Calculated properties

InP in F-43m, Fe on In's site at the antiphase boundary on (110), after sliding sideways from the ideal structure, charge 0
functional: r2SCAN meta-GGA
remark: not checked against measurements; an electronic state is unsure; the reference site may not be converged; a structure wasn't relaxed in its final electronic state
segregation energy at the site closest to the fault plane (negative = bound): 0.070 eV
E$_{seg}$ at the most stable site near the fault, negative for binding: -0.039 eV

GaP in F-43m, S on P's site at the coherent twin boundary on (111), a rotation twin, charge +1
functional: r²SCAN (VASP)
remark: not checked against measurements; uncertain by about 0.005 eV from the potential step across the fault
dopant segregation energy at the site closest to the fault plane, taken from the side of the polar fault with the lower dopant energy, negative values meaning segregation is favored: -0.020 eV